Q: What does r2SCAN give for BaCuIrO6 (space group C2)?
A: The elastic constant C$_{44}$ is 21.3 GPa, the elastic constant C$_{55}$ is 32.7 GPa, the elastic constant C$_{66}$ is 30.7 GPa, the elastic constant C$_{15}$ is 12.9 GPa, the elastic constant C$_{25}$ is -17.8 GPa and the elastic constant C$_{35}$ is 3.8 GPa.